[hybrid DFT (HSE06)] terbium antimonide (TbSb) (#225): ratio of electrical conductivity to relaxation time at 300 K without doping = 120 ×10¹⁸ per Ω m s, ratio of electrical conductivity to relaxation time at 600 K without doping = 120 ×10¹⁸ per Ω m s, ratio of electrical conductivity to relaxation time at 900 K without doping = 120 ×10¹⁸ per Ω m s
[r2SCAN+rVV10] HfP2S6 (#146), at 300 kelvin: median mean free path of heat carriers = 71 nm, median group velocity of heat-carrying phonons = 2.3 km/s, τ_median of heat-conducting phonons = 25 ps
[r2SCAN+SOC] GeIn2S4 (#12), negative charge carriers (e⁻) (remark: The undoped crystal's own electrons and holes change the coefficient by 10 μV/K or more up to 10¹⁹ per cm³ at 900 K, and the second set's often at heavier doping and lower temperature too. Those values hang on the gap, and on giving electrons and holes the same relaxation time. r2SCAN usually makes a gap too narrow. HSE06 gives these bands a gap of 1.15 eV): S (900 K, doping 1e+18 cm⁻³) = -276 μV K⁻¹, S (900 K, doping 1e+19 cm⁻³) = -418 μV K⁻¹, S (900 K, doping 1e+20 cm⁻³) = -242 μV K⁻¹, S (900 K, doping 1e+21 cm⁻³) = -88 μV K⁻¹
[DFT (r2SCAN)] Zr3Ta2C5 (R-3m): root-mean-square displacement of Zr along one axis at 0 K = 0.030 Å, root-mean-square displacement of Ta along one axis at 0 K = 0.027 Å, root-mean-square displacement of C along one axis at 0 K = 0.051 Å